Simulation summary

formula & space group & theory & Weiss temperature θ$_{W}$ [K] \\
\hline
Sc12Ni5Sn & Immm & r2SCAN & 6.1 \\